PBEsol run on RhZn in Pm-3m (remark: not checked against measurements) finished: combined area of the spin-up and spin-down Fermi surfaces = 42.4 Å⁻², v_F (Fermi-surface average) = 7.52 ×10⁵ m/s, density of states at the Fermi level = 0.560 states/(eV atom)
PBEsol run on MgIn3 in Pm-3m (remark: not checked against measurements) finished: combined area of the spin-up and spin-down Fermi surfaces = 32.8 Å⁻², v_F (Fermi-surface average) = 14.5 ×10⁵ m/s, density of states at the Fermi level = 0.352 states/(eV atom)